| crystal | space group | case | method | remark | result |
|---|---|---|---|---|---|
| a-HfO2 on a-In3GaZn2O8 | - | mean line of the regular Zn atoms inside the amorphous In3GaZn2O8 in a stack | PBEsol on HSE06 geometries | one small model of the interface | RMS deviation of per-atom initial-state Zn 2p shifts from their mean 0.28 eV |
| clean (0001) facet of α-phase Al2O3 | - | ordered monolayer of the thiol C11H24OS (R-SH → RS* + H*, R = 11-hydroxyundecyl, H* on a surface anion), 5.11 molecules per nm², 1 per cell | rev-vdW-DF2 | this kind of calculation missed its lab check | molecular layer thickness, taken as the vertical distance from the uncoated surface's top atom to the layer's top atom, H not counted 15.8 angstrom |
| monoclinic HfO2 | P21/c | Zr on Hf's site next to interstitial O, charge +2, atom: Hf with 8 O at 2.04 to 2.27 Å, 2.3 Å from the defect | PBEsol ΔSCF on r2SCAN geometries | such values missed their lab check, which had only other elements; the frozen core may make Hf's shifts 10 to 20% too large | binding-energy shift of the Hf 4f photoemission peak from its position in the defect-free material 0.65 eV |
| In-Zn-O in the amorphous phase (In:Zn at. ratio 1:1) | - | In atom (bonded to 6 O; to 5 O without the defect; 3.47 Å from the defect) at interstitial H (charge -1; as H on metal; nearest metals Zn at 1.7 Å, Zn at 1.8 Å, In at 2.2 Å, Zn at 3.3 Å and Zn at 3.3 Å) | LAK on r2SCAN geometries | such values missed their lab check, which had only other elements; a learned potential made the glass; usually not the lowest form at this charge; includes a lasting rearrangement of the glass | quadrupole coupling constant C_Q of ¹¹⁵In 213 MHz |